Simulation summary

Compound & Symmetry & Case & Functional & Result \\
\hline
zinc gold oxide Zn$_{2}$Au$_{2}$O$_{3}$ & C2/m & - & r2SCAN & density 10.15 g/cm3; energy relative to competing phases 82 meV per atom; cohesion energy 3.52 eV/atom; electronic density of states at the Fermi level N(E$_{F}$) 0.07 per eV per atom \\
niobium molybdenum carbide Nb$_{3}$Mo$_{2}$C & P4/nmm & - & r2SCAN & density 8.86 g/cm3; energy relative to competing phases 124 meV per atom; cohesion energy 6.59 eV/atom; electronic density of states at the Fermi level N(E$_{F}$) 0.79 per eV per atom \\
Ag3ScZrTe5 & R3m & - & r2SCAN+rVV10 & density 6.82 g/cm3; energy relative to competing phases 77 meV per atom; cohesion energy 3.86 eV/atom; electronic density of states at the Fermi level N(E$_{F}$) 0.28 per eV per atom \\
Zr2B2N & P-6m2 & - & r2SCAN & density 6.59 g/cm3; energy relative to competing phases 38 meV per atom; cohesion energy 7.09 eV/atom; electronic density of states at the Fermi level N(E$_{F}$) 0.20 per eV per atom \\
manganese cobalt boride MnCoB & Ima2 & - & r2SCAN & density 7.47 g/cm3; energy relative to competing phases 84 meV per atom; cohesion energy 5.01 eV/atom; electronic density of states at the Fermi level N(E$_{F}$) 0.41 per eV per atom \\
intermetallic NdAlBi$_{2}$ & I4$_{1}$22 & - & r2SCAN+rVV10 & density 8.54 g/cm3; energy relative to competing phases 40 meV per atom; electronic density of states at the Fermi level N(E$_{F}$) 0.23 per eV per atom \\
AsTeO4Br & P-1 & - & r2SCAN+rVV10 & density 4.77 g/cm3; cohesion energy 3.68 eV/atom \\
IrSiO4 & Pmma & - & r2SCAN & density 6.69 g/cm3; energy relative to competing phases 302 meV per atom; cohesion energy 5.54 eV/atom; electronic density of states at the Fermi level N(E$_{F}$) 0.30 per eV per atom \\
Hf2 O6 Te1 & P2$_{1}$/c & - & r2SCAN+rVV10 & density 8.61 g/cm3; energy relative to competing phases 25 meV per atom; cohesion energy 6.60 eV/atom \\
VSbF8 & P-1 & - & r2SCAN+U & density 3.64 g/cm3; energy relative to competing phases -1 meV per atom \\
O5 Pd2 S1 & I4$_{1}$/a & - & r2SCAN+rVV10 & density 5.72 g/cm3; energy relative to competing phases 25 meV per atom; cohesion energy 4.23 eV/atom \\
intermetallic Zr$_{2}$Zn$_{2}$In & Cmmm & no spin & r2SCAN & density 7.53 g/cm3; cohesion energy 3.76 eV/atom; electronic density of states at the Fermi level N(E$_{F}$) 0.447 per eV per atom \\
LaCu3O6 & P-1 & - & r2SCAN & density 6.37 g/cm3; energy relative to competing phases 91 meV per atom; cohesion energy 4.63 eV/atom \\
zinc scandium indium selenide ZnScInSe$_{4}$ & P2$_{1}$/c & - & r2SCAN+rVV10 & density 4.98 g/cm3; energy relative to competing phases 13 meV per atom \\
titanium iridium phosphide TiIrP & F$\bar{4}$3m & - & r2SCAN & density 9.38 g/cm3; energy relative to competing phases 68 meV per atom; cohesion energy 6.12 eV/atom \\
yttrium chromium niobium oxide YCrNbO$_{6}$ & P2$_{1}$/c & - & r2SCAN+U & density 5.33 g/cm3; energy relative to competing phases 68 meV per atom \\
C$_{13}$H$_{7}$N$_{3}$Se & P2$_{1}$ & - & r2SCAN+D4 & density 1.81 g/cm3; energy relative to competing phases 285 meV per atom \\
6H-BaTiHO$_{2}$ & - & no spin & r2SCAN & density 5.41 g/cm3; cohesion energy 5.41 eV/atom; electronic density of states at the Fermi level N(E$_{F}$) 0.392 per eV per atom \\
F2 O1 Pt1 & P2$_{1}$/c & - & r2SCAN+rVV10 & density 9.05 g/cm3; energy relative to competing phases 5 meV per atom; cohesion energy 3.84 eV/atom \\
Fe8Be8AlSi7 & I4mm & - & r2SCAN & density 5.33 g/cm3; energy relative to competing phases 53 meV per atom; cohesion energy 4.55 eV/atom; electronic density of states at the Fermi level N(E$_{F}$) 0.33 per eV per atom \\
chromium cobalt silicide CrCoSi & Pnma & - & r2SCAN & density 6.43 g/cm3; energy relative to competing phases -62 meV per atom; cohesion energy 4.68 eV/atom \\
Co1 O4 Te1 & P2$_{1}$/c & - & r2SCAN & density 6.24 g/cm3; energy relative to competing phases 22 meV per atom; cohesion energy 4.20 eV/atom \\
Co3SnSi & Pnma & - & r2SCAN & density 8.02 g/cm3; energy relative to competing phases 153 meV per atom; cohesion energy 4.46 eV/atom; electronic density of states at the Fermi level N(E$_{F}$) 0.32 per eV per atom \\
aluminum chromium telluride AlCr$_{3}$Te$_{6}$ & P$\bar{3}$1m & - & r2SCAN & density 6.12 g/cm3; energy relative to competing phases 86 meV per atom; cohesion energy 3.17 eV/atom; electronic density of states at the Fermi level N(E$_{F}$) 0.45 per eV per atom \\
Cu2 O3 Si1 & C2 & - & r2SCAN & density 4.53 g/cm3; energy relative to competing phases 46 meV per atom; cohesion energy 5.22 eV/atom \\
cobalt gallium germanide CoGaGe$_{2}$ & P$\bar{3}$m1 & - & r2SCAN & density 7.13 g/cm3; energy relative to competing phases 47 meV per atom; cohesion energy 3.89 eV/atom; electronic density of states at the Fermi level N(E$_{F}$) 0.28 per eV per atom \\
cadmium aluminum tin arsenide CdAl$_{2}$SnAs$_{4}$ & I$\bar{4}$2m & - & r2SCAN+rVV10 & density 4.83 g/cm3; energy relative to competing phases 15 meV per atom; cohesion energy 3.45 eV/atom \\
BaMnCu2Ge & P4/nmm & - & r2SCAN & density 6.42 g/cm3; energy relative to competing phases 108 meV per atom; cohesion energy 3.60 eV/atom; electronic density of states at the Fermi level N(E$_{F}$) 0.26 per eV per atom \\
lutetium molybdenum oxide LuMoO$_{4}$ & C2/c & - & r2SCAN+U & density 7.90 g/cm3; energy relative to competing phases -13 meV per atom \\
cobalt manganese silicide Co$_{2}$MnSi & Imm2 & - & r2SCAN & density 7.35 g/cm3; energy relative to competing phases 198 meV per atom; cohesion energy 4.63 eV/atom; electronic density of states at the Fermi level N(E$_{F}$) 0.51 per eV per atom \\
SrSn2O5 & Pnma & - & r2SCAN+rVV10 & density 6.51 g/cm3; energy relative to competing phases 34 meV per atom; cohesion energy 5.19 eV/atom \\
F1 Sb2 W1 & P3 & - & r2SCAN+rVV10 & density 8.25 g/cm3; energy relative to competing phases 70 meV per atom; cohesion energy 4.50 eV/atom; electronic density of states at the Fermi level N(E$_{F}$) 0.30 per eV per atom \\